First-principles data

Task: estimate the r²SCAN-D4//ωB97X-D3(BJ) result for gaseous LaCl2⁻ (singlet, anion of: lanthanum dichloride).
Answer: singlet–triplet splitting ΔE_ST (triplet minus singlet, no ZPE) 0.14 eV

Q: What does r²SCAN-D4//ωB97X-D3(BJ) give for gaseous Ta(NH2)3 (name: triamidotantalum)?
A: The singlet–triplet splitting ΔE_ST (triplet minus singlet, no ZPE) is 0.06 eV.

Task: estimate the r²SCAN-D4//ωB97X-D3(BJ) result for gaseous IrMe2⁻ (singlet, anion of: dimethyliridium) (remark: a ground state's spin is unsure).
Answer: singlet–triplet splitting ΔE_ST (triplet minus singlet, no ZPE) 0.42 eV

Q: What does PBE0-D3(BJ)//ωB97X-D3(BJ) give for gaseous Mo(allyl)(CO)2⁻ (singlet, anion of: (allyl)dicarbonylmolybdenum)?
A: The singlet–triplet splitting ΔE_ST (triplet minus singlet, no ZPE) is 0.25 eV.

Task: estimate the r²SCAN-D4//ωB97X-D3(BJ) result for gaseous TaO(OMe) (name: methoxooxotantalum).
Answer: singlet–triplet splitting ΔE_ST (triplet minus singlet, no ZPE) 0.26 eV

Task: estimate the ωB97M-V//ωB97X-D3(BJ) result for gaseous La(SH) (name: (sulfanyl)lanthanum) (remark: spin-contaminated).
Answer: singlet–triplet splitting ΔE_ST (triplet minus singlet, no ZPE) 0.22 eV

Task: estimate the r²SCAN-D4//ωB97X-D3(BJ) result for gaseous SeOF⁻ (singlet, anion of: fluorooxoselenium).
Answer: singlet–triplet splitting ΔE_ST (triplet minus singlet, no ZPE) 0.15 eV

Q: What does PBE0-D3(BJ)//ωB97X-D3(BJ) give for gaseous AlO2⁺ (singlet, rearranged, cation of: aluminium dioxide) (remark: a ground state's spin is unsure)?
A: The singlet–triplet splitting ΔE_ST (triplet minus singlet, no ZPE) is 0.18 eV.

Q: What does B2GP-PLYP-D3(BJ)//ωB97X-D3(BJ) give for gaseous WOF2 (name: difluorooxotungsten)?
A: The singlet–triplet splitting ΔE_ST (triplet minus singlet, no ZPE) is 0.30 eV.

Q: What does B2GP-PLYP-D3(BJ)//ωB97X-D3(BJ) give for gaseous Ru(CO)2(CNMe) (name: dicarbonyl(methyl isocyanide)ruthenium)?
A: The singlet–triplet splitting ΔE_ST (triplet minus singlet, no ZPE) is 0.66 eV.

Task: estimate the r²SCAN-D4//ωB97X-D3(BJ) result for gaseous YCp2⁻ (singlet, anion of: bis(cyclopentadienyl)yttrium).
Answer: singlet–triplet splitting ΔE_ST (triplet minus singlet, no ZPE) 0.02 eV

Q: What does PBE0-D3(BJ)//ωB97X-D3(BJ) give for gaseous PtMe⁺ (singlet, cation of: methylplatinum) (remark: lacks the spin-orbit correction)?
A: The singlet–triplet splitting ΔE_ST (triplet minus singlet, no ZPE) is 0.12 eV.

Q: What does ωB97M-V//ωB97X-D3(BJ) give for gaseous La(OMe)2⁻ (singlet, anion of: dimethoxolanthanum)?
A: The singlet–triplet splitting ΔE_ST (triplet minus singlet, no ZPE) is 0.66 eV.

Q: What does ωB97M-V//ωB97X-D3(BJ) give for gaseous TiF3(NH3)⁻ (singlet, in loosely held pieces, anion of: amminetrifluorotitanium) (remark: a ground state's spin is unsure; spin-contaminated)?
A: The singlet–triplet splitting ΔE_ST (triplet minus singlet, no ZPE) is 0.09 eV.

Task: estimate the r²SCAN-D4//ωB97X-D3(BJ) result for gaseous RhCl4⁺ (singlet, cation of: rhodium tetrachloride).
Answer: singlet–triplet splitting ΔE_ST (triplet minus singlet, no ZPE) 0.38 eV

Task: estimate the PBE0-D3(BJ)//ωB97X-D3(BJ) result for gaseous Zr(OiPr)2 (name: diisopropoxozirconium) (remark: a ground state's spin is unsure).
Answer: singlet–triplet splitting ΔE_ST (triplet minus singlet, no ZPE) -0.01 eV

Q: What does B2GP-PLYP-D3(BJ)//ωB97X-D3(BJ) give for gaseous CoCp(CO)(N2) (name: carbonyl(cyclopentadienyl)(dinitrogen)cobalt) (remark: a ground state's spin is unsure)?
A: The singlet–triplet splitting ΔE_ST (triplet minus singlet, no ZPE) is 1.18 eV.

Task: estimate the B2GP-PLYP-D3(BJ)//ωB97X-D3(BJ) result for gaseous Sc(OH) (name: hydroxoscandium).
Answer: singlet–triplet splitting ΔE_ST (triplet minus singlet, no ZPE) 0.33 eV

Q: What does B2GP-PLYP-D3(BJ)//ωB97X-D3(BJ) give for gaseous LaMe2⁻ (singlet, anion of: dimethyllanthanum)?
A: The singlet–triplet splitting ΔE_ST (triplet minus singlet, no ZPE) is 0.44 eV.

Q: What does PBE0-D3(BJ)//ωB97X-D3(BJ) give for gaseous PdF3⁺ (singlet, cation of: palladium trifluoride) (remark: a ground state's spin is unsure)?
A: The singlet–triplet splitting ΔE_ST (triplet minus singlet, no ZPE) is -0.28 eV.

Task: estimate the B2GP-PLYP-D3(BJ)//ωB97X-D3(BJ) result for gaseous Mo(EtCp)(CO)2⁻ (singlet, anion of: dicarbonyl(ethylcyclopentadienyl)molybdenum).
Answer: singlet–triplet splitting ΔE_ST (triplet minus singlet, no ZPE) 0.45 eV

Task: estimate the ωB97M-V//ωB97X-D3(BJ) result for gaseous IrS2⁺ (singlet, rearranged, cation of: iridium disulfide) (remark: a ground state's spin is unsure; spin-contaminated).
Answer: singlet–triplet splitting ΔE_ST (triplet minus singlet, no ZPE) 0.04 eV

Task: estimate the PBE0-D3(BJ)//ωB97X-D3(BJ) result for gaseous Mo(NtBu)(NH2)2 (name: diamido(tert-butylimido)molybdenum) (remark: a ground state's spin is unsure).
Answer: singlet–triplet splitting ΔE_ST (triplet minus singlet, no ZPE) -0.17 eV

Q: What does PBE0-D3(BJ)//ωB97X-D3(BJ) give for gaseous Pd(hfac)⁺ (singlet, cation of: (hexafluoroacetylacetonato)palladium)?
A: The singlet–triplet splitting ΔE_ST (triplet minus singlet, no ZPE) is 0.40 eV.

Q: What does PBE0-D3(BJ)//ωB97X-D3(BJ) give for gaseous Hf(NEt2)⁺ (singlet, cation of: (diethylamido)hafnium)?
A: The singlet–triplet splitting ΔE_ST (triplet minus singlet, no ZPE) is 0.28 eV.

Task: estimate the B2GP-PLYP-D3(BJ)//ωB97X-D3(BJ) result for gaseous Co(CO)2⁻ (singlet, anion of: dicarbonylcobalt) (remark: a ground state's spin is unsure).
Answer: singlet–triplet splitting ΔE_ST (triplet minus singlet, no ZPE) -0.11 eV

Q: What does PBE0-D3(BJ)//ωB97X-D3(BJ) give for gaseous CMe2 (name: dimethylcarbon) (remark: a ground state's spin is unsure)?
A: The singlet–triplet splitting ΔE_ST (triplet minus singlet, no ZPE) is -0.16 eV.

Task: estimate the ωB97M-V//ωB97X-D3(BJ) result for gaseous NBr2⁺ (singlet, cation of: nitrogen dibromide).
Answer: singlet–triplet splitting ΔE_ST (triplet minus singlet, no ZPE) 0.31 eV

Task: estimate the B2GP-PLYP-D3(BJ)//ωB97X-D3(BJ) result for gaseous Ir(CO)(PH3)⁺ (singlet, cation of: carbonyl(phosphine)iridium).
Answer: singlet–triplet splitting ΔE_ST (triplet minus singlet, no ZPE) 0.59 eV

Task: estimate the ωB97M-V//ωB97X-D3(BJ) result for gaseous NF2⁻ (singlet, anion of: nitrogen difluoride).
Answer: singlet–triplet splitting ΔE_ST (triplet minus singlet, no ZPE) 0.43 eV

Task: estimate the ωB97M-V//ωB97X-D3(BJ) result for gaseous ZrCl2Br⁻ (singlet, anion of: bromodichlorozirconium) (remark: a ground state's spin is unsure; spin-contaminated).
Answer: singlet–triplet splitting ΔE_ST (triplet minus singlet, no ZPE) 0.03 eV

Task: estimate the PBE0-D3(BJ)//ωB97X-D3(BJ) result for gaseous Ir(OAc)2⁻ (singlet, anion of: bis(acetato)iridium).
Answer: singlet–triplet splitting ΔE_ST (triplet minus singlet, no ZPE) 0.18 eV